{"compound": "α-Na2B4O7", "method": "r2SCAN meta-GGA", "unit-cell parameter a [Å]": 6.506, "unit cell dimension b [Å]": 8.610, "lattice constant c [Å]": 10.428, "unit cell angle ∠(b, c) [degrees]": 93.07, "beta [degrees]": 94.88, "interaxial angle gamma [degrees]": 90.52}
{"compound": "corundum-type Cr2O3", "method": "vdW-DF-cx", "unit-cell parameter a [Å]": 4.873, "lattice constant c [Å]": 13.734, "measured": "a = 4.961, c = 13.599 Å"}
{"compound": "Bi2O2Se", "space_group": "I4/mmm, tetragonal", "method": "HSE06 hybrid DFT", "computed smallest direct band-gap energy E_g,dir [eV]": 2.18}
{"compound": "Mg3Sb2", "space_group": "P-3m1, trigonal", "method": "PBE+D3", "unit-cell parameter a [Å]": 4.522, "lattice constant c [Å]": 7.137, "measured": "a = 4.582, c = 7.243 Å (La2O3 type, alpha form)"}